Formula & Symmetry & Case & Method & Remark & Result \\
\hline
wurtzite AlN with substitutional Si (8.33% of cations) and substitutional C (8.33% of anions) & - & fully relaxed, single Al$_{44}$Si$_{4}$C$_{4}$N$_{44}$ SQS & HSE & this method missed its lab check & calculated electronic band gap (counting any defect levels) 4.92 eV \\
Gd-doped polar orthorhombic ZrO$_{2}$ (Pca2₁) with Gd on 6.25% of cation sites and charge-compensating vacancies on 1.56% of O sites & - & biaxially strained (-3%) (001) film, single Zr$_{30}$Gd$_{2}$O$_{63}$ SQS, coherent polarization reversal by exchange of the polar and nonpolar spacer layers & GGA-PBEsol & the same calculation in r2SCAN+rVV10 missed its lab check; real films switch at far lower fields & E$_{c}$,int from the path's maximum slope, forward direction 9.6 MV/cm; intrinsic coercive field from the maximum slope of the switching path, backward 6.2 MV/cm \\
Ir(111) with adsorbed cyclo-CH(O)CH$_{2}$CH$_{2}$CHCHCH$_{2}$CH$_{2}$CH & - & - & rev-vdW-DF2 & this method missed its lab check; some starts fell apart, so it may be short-lived & formation energy w.r.t. H$_{2}$O(g) + CH$_{4}$(g) + H$_{2}$(g) 6.78 eV \\
gaseous AlH2Cl & - & name: chlorodihydridoaluminium & r2SCAN-D4//ωB97X-D3(BJ) & - & adiabatic ionisation potential (AIP) 10.50 eV \\
CaHgPb & P6$_{3}$/mmc, no. 194 & r2SCAN-optimized geometry & GGA-PBEsol & - & average carrier speed at the Fermi level 7.77 ×10⁵ m/s \\
4H-SiC(0001), with one H on each top Si atom & - & etch step (*C)SiH3 + H(g) → *CH + SiH3(g) (H• breaking the last Si-C back bond, from the C side; once the site has reacted with 2 H2), 0.98 nm² cell & r2SCAN+rVV10 & may include the relief of strain in an etched pit; on the hexagonally stacked one of this polytype's two terraces & position of the slab's highest occupied electronic level after the step and loss of any gaseous product (vacuum level set to zero) -6.03 eV; vacuum-referenced energy of the slab's lowest unoccupied state after reaction and desorption of any volatile product -3.24 eV; change in perpendicular dipole moment per cell from the starting surface to the end of the step (positive towards the vacuum, any evolved gas removed) 0.01 e Å \\
elementary step CHC* + O* → C2* + OH* on Rh(111) & - & - & harmonic transition-state theory on optB88-vdW//rev-vdW-DF2 & the same calculation in rev-vdW-DF2 missed its lab check on barriers & log10 k$_{fwd}$ (s⁻¹ per site, unit coverages) at 200 °C -3.7; log10 k$_{fwd}$ (s⁻¹ per site, unit coverages) at 300 °C -0.7; log10 k$_{fwd}$ (s⁻¹ per site, unit coverages) at 400 °C 1.5; log10 k$_{b}$ (s⁻¹ per site, unit coverages) at 300 °C 6.3 \\
the gas-phase silylation MoCl4 + SiH2Cl2 → Mo(SiHCl2)Cl3 + HCl & - & - & PBE0-D3(BJ)//ωB97X-D3(BJ) (ωB97X-V for some structures) & not checked against measurements & transition-state enthalpy relative to the separated reactants at 298 K for the triplet pathway 121.7 kJ/mol \\
amorphous HfO2 with 6.7 OH per nm² & - & reaction [C2H5O]* + HfI4 → I* + [C2H5O]HfI3 at a full inhibitor layer of ethanol (bound by EtOH + OH* → C2H5O* + H2O; 5.9 per nm²), less one molecule per cell,, 1.19 nm² cell, gas at 10 Pa & transition-state theory on r2SCAN+rVV10 & not checked against measurements; a lower path may exist; from a constrained structure, not a true saddle; in the adsorbed product the ligand only bridges to the surface; one patch of a glass that a learned potential made; the top may be a constrained point on the way into the layer; with estimated vibrations & log10 of the net rate per site in s⁻¹ at 150 °C, for this reaction in the absence of competing ones -2.0; log10 of the net rate per site in s⁻¹ at 250 °C, for this reaction in the absence of competing ones -2.0; log10 of the net rate per site in s⁻¹ at 350 °C, for this reaction in the absence of competing ones -2.0 \\
amorphous Al$_{2}$O$_{3}$ with 7.2 OH/nm² & - & reaction [C6H6N]* + Mo(C6H6)2 → [C6H6N]Mo(C6H6)* + C6H6 at a full inhibitor layer of aniline (bound by aniline + OH* → C6H6N* + H2O; 4.5 per nm²), lateral cell area 1.11 nm², under 10 Pa of gas & transition-state theory on r2SCAN+rVV10 & not checked against measurements; a higher saddle may lie on the way; a structure isn't fully relaxed; from a constrained structure, not a true saddle; one patch of a glass that a learned potential made; the slab has a lower form; with estimated vibrations & log10 of the net rate per site in s⁻¹ at 150 °C, for this reaction in the absence of competing ones -57.3; log10 of the net rate per site in s⁻¹ at 250 °C, for this reaction in the absence of competing ones -46.2; log10 of the net rate per site in s⁻¹ at 350 °C, for this reaction in the absence of competing ones -38.6 \\
In-Ga-Zn oxide (amorphous, 1:2:1 metal atomic ratio) & - & Ga atom (neighbours O at 1.81, 1.85 and 1.97 Å; nearest metal Ga at 2.87 Å; 1.75 Å from the defect) with the most spin in its sphere at an O vacancy (charge +1; the missing O was bonded to 1 In and 2 Ga; nearest metals Ga at 1.7 Å, In at 2.0 Å, Ga at 2.4 Å, Zn at 2.7 Å and Ga at 3.6 Å) & LAK on r2SCAN geometries & not checked against measurements; a learned potential made the glass; the isotropic part lacks core polarization; this form is never the stable one in HSE06 & ⁶⁹Ga isotropic HFC constant 1569 MHz; gallium-69 principal hyperfine value of least magnitude 1502 MHz; ⁶⁹Ga hyperfine tensor eigenvalue of second-largest magnitude 1506 MHz; ⁶⁹Ga HFC tensor principal value of greatest magnitude 1698 MHz \\
gas-phase dissociative electron attachment e⁻ + TeH(NEtMe) → TeH + NEtMe⁻ & - & - & r2SCAN-D4//ωB97X-D3(BJ) & not checked against measurements & 0 K thermochemical threshold energy 0.92 eV \\